Simulation summary

Formula, Theory, Hole barrier from the first layer into the second [eV], Calculated first layer's gap [eV], Calculated second layer's gap [eV]
PbSnO3/Sr0.5Ca0.5SnO3 on Sr0.5Ca0.5SnO3(001), a dielectric-dependent hybrid with spin–orbit coupling, 1.13, 3.18, 4.62
"LaAl0.75Sc0.25O3/Ba0.5Sr0.5TiO3 heterostructure, pseudomorphic on PbZr0.25Ge0.75O3(001)", a dielectric-dependent hybrid with spin–orbit coupling, -0.246, 6.11, 3.30